DFT-r2SCAN run on VFeB6 (space group Pmmn) finished: magnetic moment = 0.00 μB/atom
r2SCAN+rVV10 run on IrOsSbTeSeS (space group Pc) finished: density = 10.72 g/cm³, energy above competing phases = 91 meV/atom, cohesive energy = 4.90 eV/atom
the study of adsorption in HSE06+D4 (starting from r2SCAN's structures) run on RuIr2Zn9 (space group P63/mmc), (0001) surface finished: adsorption energy of C by HSE06+D4 = 4.06 eV, adsorption energy of CH3 by HSE06+D4 = 0.67 eV, adsorption energy of C less that of CH3 by HSE06+D4 = 3.39 eV
DFT-r2SCAN run on Ba2CaSnTe4 (space group R-3m) finished: magnetic moment = 0.00 μB/atom